First-principles data

| Compound | Space group | Method | EFG tensor eigenvalue Vzz for N [×10²¹ V/m²] | ηQ(N) | N NQCC (absolute value) [MHz] | Highest N NQR frequency [MHz] | EFG tensor eigenvalue Vzz for Cl [×10²¹ V/m²] | ηQ(Cl) |
|---|---|---|---|---|---|---|---|---|
| (C6H10N2)(ClO4)2 | P-1 | r2SCAN+rVV10 | 2.25 | 0.15 | 1.11 | 0.877 | 0.35 | 0.46 |